DFT results

According to PBEsol ΔSCF on r²SCAN+rVV10 geometries, a surface W atom (bonded to 10 W, and to B of the adsorbate; level with the adsorbate-free surface's top heavy atom) beside the adsorbed product of the step BCl3 → BCl2* + Cl* on bare W(110) surface (adsorbed at an areal density of 0.88/nm²) (remark: its lab check passed, but had no case like this; the product may have lower forms) has a core-level W 4f7/2 binding energy (from the Fermi level, calibrated to one measured line) of 30.96 eV and a core-level W 4f7/2 binding-energy shift (relative to the substrate's own line) of -0.43 eV.